Calculated properties

We ran DFT (PBEsol) on the band of the antisymmetric N-H stretch of NH2 bonded to Si (the lower in wavenumber of 2 such; one mode per cell) at the reacting site before the step N-H* + Hf(NMe2)4 → N-Hf(NMe2)3* + HNMe2 on amorphous Si3N4 with 4.3 NH2 and 4.3 NH per nm² (1.2 nm² cell) (remark: such values missed their lab check in r2SCAN+rVV10; one small patch, and a learned potential made the glass) and found that its harmonic normal-mode frequency is 3495 cm^-1.
We ran r2SCAN meta-GGA on an O atom (bonded to 2 In and 1 Ga; 3.08 Å from the defect) at interstitial H (charge -1; as a hydroxyl; nearest metals Ga at 2.3 Å, Ga at 2.5 Å, In at 2.5 Å, In at 3.2 Å and In at 3.2 Å) in amorphous In-Ga oxide (In:Ga = 1:1) (remark: not checked against measurements; a learned potential made the glass; metals trap two of the electrons, and in HSE06 such forms are almost never as stable as charge +1; includes a lasting rearrangement of the glass; without the cell's charged background, about 0.2 eV higher per unit of positive charge; with the core hole its sign may differ) and found that its initial-state oxygen 1s core-electron binding energy minus its mean value in the film without defects is -0.16 eV and its initial-state O 1s core-level shift (CLS) from the same atom's binding energy in the pristine structure is -0.17 eV.
When (In, Mo) co-doped anatase TiO2 (2 In_Ti + 1 Mo_Ti in 16 f.u.) (lowest arrangement found, stress-free, space group C2, the ideal anatase cell's axes a ≤ b, single domain at 0 K and fixed strain) is calculated with r2SCAN+rVV10 with PBEsol's Born charges and ε∞ (remark: this method missed its lab check; functionals disagree over twofold along one direction; functionals disagree on whether it's polar; the cell is polar, so this may be a frozen ferroelectric's response), the average total (electronic + ionic) dielectric constant is 49.8, the static κ along the a axis is 62.2, the static εr along b is 62.2 and the static permittivity parallel to the c axis is 24.8.
We ran PBEsol ΔSCF on r2SCAN+rVV10 geometries on a Sn atom (bonded to 4 Cl, and to O of the surface) of intact adsorbed SnCl4 on hydroxylated monoclinic HfO2(-111) surface (2.3 terminal OH/nm², 2.3 bridging OH/nm²) (coverage 0.76 per nm²) (remark: not checked against measurements; a bond of the surface opens) and found that its ΔBE(Sn 3d5/2) vs. gas-phase SnCl4 (reference Sn bonded to 4 Cl) is -2.03 eV.
We ran r2SCAN molecular dynamics on one impact of a neutral 50 eV Ar atom on α-quartz SiO2(0001) bearing 9.7 nm⁻² geminal silanols, OH-to-Cl exchanged at 9.7 nm⁻² (incident along the normal, aimed at a point 0.1 Å from the highest Si atom, on a line that passes 1.31 Å from Cl 1.5 Å above the top and 0.10 Å from Si at the top, slab at 0 K, depths below the host's highest atom, negative above it) (remark: one trajectory, not a mean) and found that its increase in potential energy at t = 28.1 fs is 17.83 eV, its increase in potential energy at t = 30.6 fs is 18.36 eV, its increase in potential energy at t = 51.4 fs is 24.14 eV, its increase in potential energy at t = 96.8 fs is 27.93 eV, its increase in potential energy at t = 119.3 fs is 26.06 eV and its increase in potential energy at t = 166.5 fs is 23.53 eV.
When cleavage on the (10-10) plane of Ti2AlN in P63/mmc (MAX-phase structure, a corrugated cut whose sides interlock by 0.86 Å, with Al outermost on both sides) is calculated with r2SCAN meta-GGA (remark: this cut was chosen for its relaxed work, and a flat one may break fewer bonds), the normal traction Tn at rigid opening δ = 1.05 Å is 19.2 GPa, the normal traction Tn at rigid opening δ = 1.4 Å is 11.2 GPa, the normal traction Tn at rigid opening δ = 1.9 Å is 5.57 GPa, the normal traction Tn at rigid opening δ = 2.6 Å is 2.90 GPa and the normal traction Tn at rigid opening δ = 3.6 Å is 1.26 GPa.
When the band of the Si-H stretch of SiH bonded to three Si (the higher in wavenumber of 2 such; 2 modes per cell) at the reacting site after the step Si-H* + Mo(NtBu)2(NMe2)2 → Si-Mo(NtBu)2(NMe2)* + HNMe2 on hydrogen-terminated silicon (100)-(2×1) with one hydrogen atom at each end of every dimer (1.2 nm² cell) is calculated with DFT (PBEsol) (remark: not checked against measurements; the product may have lower forms), the infrared intensity per cell for polarization perpendicular to the surface is 12 km/mol.
When the reaction ZrCpCl3* + Al(CH3)2Cl* → ZrCpCl2* + Al(CH3)2Cl2* on Al-terminated D023-ZrAl3(110) is calculated with harmonic transition-state theory on optB88-vdW//rev-vdW-DF2 (remark: the same calculation in rev-vdW-DF2 missed its lab check on barriers; further bonds break past the saddle), the log10 k_fwd (s⁻¹ per site, unit coverages) at 200 °C is 2.0, the log10 k_fwd (s⁻¹ per site, unit coverages) at 300 °C is 3.7, the log10 k_fwd (s⁻¹ per site, unit coverages) at 400 °C is 4.9 and the 300 °C reverse rate constant per site at unit coverages, log10(k/s⁻¹) is 0.8.
When a free-standing Hf0.5Zr0.5O2 slab (parent phase: polar orthorhombic Pca21, orientation: (011), cation layers: 8) (polar axis c, Hf and Zr in alternate planes, with 1 × (O added as a peroxide) on each face per 37 Å² cell, faces named by its polarization as cut) is calculated with r2SCAN+rVV10 (remark: not checked against measurements; the film left that phase as it relaxed, and what it became depends on the search), the average nearest-neighbour bond length in cation plane 1 starting from the polarisation's positive face is 2.086 Å, the average nearest-neighbour bond length in cation plane 2 starting from the polarisation's positive face is 2.160 Å, the average nearest-neighbour bond length in cation plane 3 starting from the polarisation's positive face is 2.112 Å, the average nearest-neighbour bond length in cation plane 4 starting from the polarisation's positive face is 2.124 Å, the average nearest-neighbour bond length in cation plane 5 starting from the polarisation's positive face is 2.124 Å and the average nearest-neighbour bond length in cation plane 6 starting from the polarisation's positive face is 2.112 Å.
We ran RPBE//rev-vdW-DF2 on the reaction Ni(EtCp)2* → Ni(cyclo[C(CHCH3)CHCHCHCH])(EtCp)* + H* on Al/Ni-terminated NiAl(110) precovered with 1.8 CH3CH(CH2)CH3 per nm² (1.64 nm² cell) (remark: any barrier to entering the layer is left out) and found that its ETS − E(gas-phase reactant) is 1.20 eV.
We ran optB88-vdW on rev-vdW-DF2 geometries on an ordered monolayer of the thiol C18H38S (R-SH → RS* + H*, R = octadecyl, H* on a surface anion) on clean α-Al2O3(1-102) surface (4.11 molecules per nm², 1 per cell) (remark: this kind of calculation missed its lab check; such changes were mostly too negative) and found that its change in work function after coating, taken as the vacuum-level step with band bending neglected is 0.23 eV.
We ran HSE06 on r2SCAN geometries on an In atom (bonded to 5 O and 1 H; to 6 O without the defect; 2.08 Å from the defect) at an O vacancy holding one H (charge +1; as H on metal; the missing O was bonded to 4 In; nearest metals In at 2.1 Å, In at 2.1 Å, In at 2.4 Å, In at 2.5 Å and Ga at 3.4 Å) in indium gallium oxide (amorphous, 2 In per 1 Ga) (remark: such values missed their lab check, which had only other elements; a learned potential made the glass) and found that its ¹¹⁵In nuclear quadrupole coupling constant (C_Q) is -278 MHz.